monoclinic Ag4Cu5 in C2/m
functional: r2SCAN
mean nearest-neighbour (NN) distance of copper for a coordination number of 8: 2.538 angstrom

orthorhombic La2CuPd5Ni4 in Cmmm
functional: r2SCAN
mean nearest-neighbour (NN) distance of copper for a coordination number of 8: 2.535 angstrom

Ti6V6Mn2Cu in Fmmm
functional: r2SCAN
mean nearest-neighbour (NN) distance of copper for a coordination number of 8: 2.643 angstrom

orthorhombic Ca6CuPd2Au3 in Cmmm
functional: r2SCAN
mean nearest-neighbour (NN) distance of copper for a coordination number of 8: 3.074 angstrom